Computed values

When arsenic on the sulfur site (site 5 of 10) in W₄MoS₁₀ (R3m, #160) (substitution level 1/30) is calculated with HSE06+D3(BJ), the energy of substitution is 2.17 eV.